When the decomposition of adsorbed Ti(cyclo[CCHCHCHCH]) to an adsorbed titanium atom and adsorbed cyclo[CCHCHCHCH] on the aluminum-terminated (110) surface of Al₃Ti is calculated with optB88-vdW//rev-vdW-DF2 (remark: the same calculation in rev-vdW-DF2 missed its lab check), the barrier height from the adsorbed reactant to the transition state is 1.95 eV.
When the gas-phase reaction TeMeBr → TeMe + Br is calculated with PBE0-D3(BJ) (remark: spin-orbit coupling is treated only roughly), the DH_298 (bond dissociation enthalpy) is 216.0 kJ/mol and the ΔrS(298 K, 1 bar) is 112 J/(mol K).
We ran harmonic transition-state theory on rev-vdW-DF2 on NHN(ads) → N₂(ads) + H(ads) on the Ru(0001) surface (remark: this method missed its lab check on barriers) and found that its log10 of the rate constant of the forward reaction in s⁻¹ at 200 °C is 5.7, its log10 of the rate constant of the forward reaction in s⁻¹ at 300 °C is 7.1, its log10 of the rate constant of the forward reaction in s⁻¹ at 400 °C is 8.1 and its log10 of the reverse reaction rate per site in s⁻¹ at unit coverages and 300 °C is -1.8.
We ran r2SCAN meta-GGA on an O atom (bonded to 1 In, 1 Ga and 1 Zn; 3.45 Å from the defect) at interstitial H (charge -1; as a hydroxyl; nearest metals In at 2.7 Å, In at 2.8 Å, Ga at 3.2 Å, In at 3.5 Å and Zn at 3.5 Å) in amorphous InGaZnO4 (cooled at 270 K/ps) (remark: not checked against measurements; a learned potential made the glass; it may ionize in a larger cell; metals trap two of the electrons, and in HSE06 such forms are almost never as stable as charge +1; without the cell's charged background, about 0.2 eV higher per unit of positive charge; with the core hole its sign may differ) and found that its initial-state contribution to the O 1s binding energy shift from the average over O atoms in the defect-free film is 0.16 eV and its initial-state oxygen 1s core-electron binding energy minus that of the same atom without the defect is -0.03 eV.
We ran rev-vdW-DF2 on F₂ adsorbed on TiN(111) terminated by a complete O layer on the sites of the next N layer (coverage 1.08 per nm², reacted: split into 2 × F (on Ti), 1 F-F bond opened) (remark: not checked against measurements; an idealized termination; other products may be lower) and found that its adsorption energy with surface reaction, referenced to the gas-phase molecule (exothermic negative) is -7.90 eV.
We ran LC-ωPBE-D3(BJ)/SMD//B3LYP-D4 with no outer waters on the aqueous equilibrium [Al(H2O)6]³⁺ + C2H3O2⁻ ⇌ [Al(C2H3O2)(H2O)5]²⁺ + H2O (ligand, in any protonation state: acetate) (remark: the same calculation in ωB97M-V/SMD missed its lab check; the method's mean absolute error on like measurements is 8.8 log units) and found that its log10 of the stability constant at 25 °C is 13.8.
When the etch step (*O)3ZrF + HF(g) → (*O)2ZrF2···*OH (HF adding across the Zr-O back bond; Zr in place of the reacting Si atom) on hydroxylated α-cristobalite SiO₂(101) (4.9 OH/nm², single silanols) (1.63 nm² slab model) is calculated with r2SCAN+rVV10 (remark: not checked against measurements), the E(product) − E(separated reactants) is -0.95 eV and the product energy relative to the separated reactants at the best site found is -1.39 eV.
When a Si–H defect pair (Si_Hf–Hᵢ) in ordered Hf₀.₅Zr₀.₅O₂ [Pc] (polar orthorhombic phase, Hf and Zr in alternate (001) planes, charge -1, C1 symmetry, local vibrational mode: the 2nd highest of 6, a bend or wag of H across its bond to Si) is calculated with RPBE at r2SCAN's lattice, the harmonic frequency ω is 944 1/cm.
When an SnS-type monolayer of GeS (at -2% strain along the zigzag axis with the other axis held, uniform polarization reversal at fixed lattice) is calculated with r2SCAN meta-GGA (remark: not checked against measurements), the ferroelectric switching barrier is 706.36 meV per 4-atom cell.
We ran GGA-PBEsol on an adsorbed iridium cluster of 6 atoms on single-layer MoSe₂ (most favorable adsorption geometry found, cluster unreacted with the surface) (remark: the same calculation in r2SCAN+rVV10 missed its lab check) and found that its energy per atom relative to the bulk metal is 2.91 eV, its mean adsorption energy per atom relative to free atoms (positive = exothermic) is 5.46 eV and its energy cost of dividing into two surface-bound clusters with 3 and 3 atoms is 4.01 eV.
We ran RPBE on r2SCAN+rVV10 geometries on one gold atom on an unsupported 1H-WSe₂ monolayer with two neighbouring columns of selenium removed (remark: the same calculation in r2SCAN+rVV10 missed its lab check) and found that its binding energy at the most stable site, relative to the free atom (positive = bound) is 2.02 eV, its penetration transition-state energy vs. free atom is -0.41 eV, its energy of the lowest-energy site referenced to the adatom on the pristine sheet is -1.77 eV and its energy at the top of the pass-through path measured from the adatom state on the pristine monolayer is -0.16 eV.
We ran HSE06 (partly with r2SCAN force constants) + T-matrix and Boltzmann transport on Zr on B's site in zinc-blende BP [F-43m] (charge +1, Zr relaxed off the site, no free-carrier scattering, 1e20 defects/cm³) (remark: the same calculation in r2SCAN missed its lab check on dopants that give free carriers; from a small supercell, whose images affect the defect strongly) and found that its mean defect-induced phonon scattering rate at 1.5 THz is 0.43 ns⁻¹, its mean defect-induced phonon scattering rate at 2 THz is 1.6 ns⁻¹, its mean defect-induced phonon scattering rate at 3 THz is 18 ns⁻¹, its mean defect-induced phonon scattering rate at 4 THz is 480 ns⁻¹, its mean defect-induced phonon scattering rate at 6 THz is 130 ns⁻¹ and its mean defect-induced phonon scattering rate at 8 THz is 170 ns⁻¹.
When aqueous-phase [WO₃(OH)]− (four-coordinate tetrahedral, total spin 0) is calculated with B3LYP-D4/C-PCM with no outer waters, the highest harmonic frequency is 3773 1/cm.
When the reaction Si-H + HF → Si-F + H2 of one molecule with one Si-H bond in hydrogenated amorphous silicon carbide (a-SiC:H, 42 at.% H, Si₄₀C₄₄H₆₀ cell) (one site selected for low final-state energy, d(Si–H) = 1.5 Å, attacked Si with 1 H and 3 C neighbors, leaving H with 1 Si) is calculated with r2SCAN+rVV10 (remark: this method missed its lab check on reaction energies; the glass is a bond-switching model), the change in Gibbs free energy for reaction plus byproduct release to the gas at 1 bar per gaseous species and 25 °C is -1.60 eV, the change in Gibbs free energy for reaction plus byproduct release to the gas at 1 bar per gaseous species and 400 °C is -1.52 eV and the change in Gibbs free energy for reaction plus byproduct release to the gas at 1 bar per gaseous species and 900 °C is -1.44 eV.
When an In atom (neighbours O at 2.16, 2.17, 2.20, 2.21, 2.28 and 2.29 Å; nearest metal Zn at 3.09 Å; 4.8 Å from the defect) at an O vacancy (charge +1; the missing O was bonded to 1 Ga and 2 Zn; nearest metals Ga at 1.8 Å, Zn at 2.0 Å, Zn at 2.8 Å, Zn at 3.0 Å and Zn at 3.3 Å) in amorphous In-Ga-Zn oxide (In:Ga:Zn = 2:1:1) is calculated with r2SCAN meta-GGA (remark: a learned potential made the glass; this form is never the stable one in HSE06), the local s spin magnetization inside the PAW sphere is 0.001 electrons, the spin-up minus spin-down p occupancy of the atom's PAW sphere is 0.001 electrons and the on-site d spin population (PAW sphere) is 0.001 electrons.
When ZnO:Ti (P63mc, [Ti] = 2.6×10²¹ cm⁻³, 6.25% of Zn sites) (periodically doped with neutral impurities, r2SCAN cell parameters from before doping, excluding SOC) is calculated with LAK on r2SCAN geometries (remark: the same calculation in HSE06 missed its lab check; the band is ill-defined, so it's taken as rigid; dopant states pin the Fermi level, so the carrier count is an estimate), the Fermi energy E_F above the valence-band maximum (VBM) is 3.140 eV and the blue shift of the absorption edge is 1.882 eV.
When neutral loss of PH₃ on electron ionization of gaseous AgCl(PH₃) (products: AgCl⁺ + PH₃ + 2 e⁻) is calculated with PBE0-D3(BJ)//ωB97X-D3(BJ) (remark: not checked against measurements), the reaction threshold energy from thermochemistry at 0 K is 11.26 eV.
When an ordered monolayer of the thiol C6H6S (R-SH → RS* + ½ H2, R = phenyl) on bare Pt(111) substrate (5 molecules/nm², 2 per cell) is calculated with BEEF-vdW on rev-vdW-DF2 geometries (remark: this kind of calculation missed its lab check; such changes were mostly too negative), the change in work function after coating (Δφ) is -2.28 eV.
We ran r2SCAN ΔSCF on r2SCAN+rVV10 geometries on a surface O atom (bonded to 3 La, and to Si of the adsorbate; 0.5 Å above the adsorbate-free surface's top heavy atom) beside the adsorbed product of the step SiMe3(NMe2) → SiMe3* + NMe2* on bare (0001)-oriented slab of hexagonal La₂O₃ (adsorption density 0.83 nm⁻²) (remark: its lab check passed, but had no case like this; the substrate's O line converged slowly; the product may have lower forms) and found that its initial-state component of the O 1s binding energy shift with respect to the substrate line is 1.22 eV.
When the reaction OH* + aniline → NHPh* + H2O on Si0.5Ge0.5(100), with OH on each dimer's Si and H on its Ge, on alternate sides of the row (1.22 nm² cell, gas at 10 Pa) is calculated with transition-state theory on rev-vdW-DF2//r2SCAN+rVV10 (remark: not checked against measurements; one random arrangement of the alloy; with estimated vibrations), the Arrhenius-form activation energy for release of the gaseous product from the surface at 250 °C is 0.54 eV and the log10 of the rate coefficient for desorption of the gaseous product in s⁻¹ at 250 °C is 11.2.
We ran r2SCAN+rVV10 on tetragonal Hf₀.₅Zr₀.₅O₂ in P42/nmc with Y at 6.25% and Gd at 6.25% of the cation sites and O vacancies at 3.12% of the O sites for charge neutrality (fully relaxed, single Hf₁₄Zr₁₄Y₂Gd₂O₆₂ SQS) (remark: not checked against measurements; the tetragonal cell is distorted, and is tetragonal only on average; nearer to cubic than to tetragonal) and found that its orientationally averaged ε_∞ is 4.82.
When interstitial phosphorus just below the silicon-terminated (111) surface of CoSi₂ (2.0 phosphorus atoms per nm², in the most stable of the sites lying up to 2.58 Å under the surface) is calculated with rev-vdW-DF2 (remark: metastable, as a structure with a displaced host atom lies over 1 eV lower), the maximum host-atom displacement is 0.53 Å and the lattice distortion energy of the host is 1.52 eV.
When the aqueous oxidation of the Si-H bond of Si(OSiH3)(SiH3)(OH)-H (a cluster model of silicon with oxygen) by H2O2 (3 further explicit waters, etchant at 1 mol/L, multistep oxidation) is calculated with PBE0-D3(BJ)/SMD//B3LYP-D4 (remark: this method missed its lab check; in ωB97M-V/SMD it lies below a neighboring minimum, so is no barrier from that side), the ΔG‡(TS1) vs. separated reactants (Si–O formation + H transfer, 25 °C) is 54.3 kJ/mol.
We ran harmonic transition-state theory on r2SCAN+rVV10//rev-vdW-DF2 on the reaction AlH(CH3)2F* + TiF3* → Al(CH3)2F* + TiHF3* on Al-terminated γ-TiAl(110) (remark: the same calculation in rev-vdW-DF2 missed its lab check on barriers; the energy of spin polarization is rev-vdW-DF2's; a lower minimum lies just before the saddle; the slab's lower magnetic state isn't used) and found that its log10(k_f/s⁻¹) at 200 °C, per site at unit coverages is 13.0, its log10(k_f/s⁻¹) at 300 °C, per site at unit coverages is 13.1 and its log10(k_f/s⁻¹) at 400 °C, per site at unit coverages is 13.1.